Computed values

crystal, system, method, remark, log10 of the reaction probability per incident gas molecule at 300 °C
reaction Cu(acac)2* → Cu(acac)* + acac* on Al-terminated θ-CuAl2(001) precovered with 15.9 Al per nm², "1.83 nm² cell, acac: acetylacetonate", harmonic transition-state theory on r2SCAN+rVV10//rev-vdW-DF2, "the same calculation in rev-vdW-DF2 missed its lab check on clean surfaces' barriers; the saddle is mainly another motion than the bond's breaking; may be too fast, as any rise to the separated fragments isn't counted", 0.0